Within MACE-MPA-0+D3(BJ) (machine-learned potential), a neutral Cd vacancy (site 1 of 2) in Cd2HgZn3S6 [P3m1] (36-atom cell, from the pure elements) is found to have an E_f of 3.04 eV. Within DFT-HSE06, the (001) Cu2HfS2Se surface [#12] (thickness t = 19.9 Å) is found to have an EA of 3.53 eV. Within DFT-HSE06, a neutral Pd vacancy (next to 4 Mg and 8 Pd) in MgNbPd6 [P4/mmm] (32-atom cell, from the pure elements) (remark: doubtful: it includes the strain energy of another functional's geometry) is found to have an E_f of 1.86 eV. Within r2SCAN+SOC, the (11-20) PdSnSe2 surface [#166] (thickness t = 3.9 Å) is found to have a workfunction of 4.68 eV. Within DFT-r2SCAN, the (11-20) surface of Ca2LaZn2Ga2 [R-3m] (4.4 Å film) is found to have an average nearest-neighbor distance ⟨d_NN⟩ of 2.734 Å, a distance between the top and bottom atomic planes of the slab of 2.154 Å and a shortest nearest-neighbor distance of 2.480 Å. Within DFT-HSE06, a S_Se center in Ba4BiSe2 [#141] (sublattice concentration 1/8) is found to have an electronic DOS in a window of about ±0.4 eV centered on the Fermi energy of 0.561 states/eV per atom. A neutral Vac_Cs center in Cs2K2HgAs2 [#166] (supercell size: 28 atoms, reference: pure elements) was studied in r2SCAN+rVV10, where its E_f equals 1.89 eV. The (110) surface of YRhGe [Pnma] (3.6 Å film) was studied in DFT-r2SCAN, where its electronic DOS in a window of about ±0.2 eV centered on the Fermi energy equals 0.748 states/eV per atom.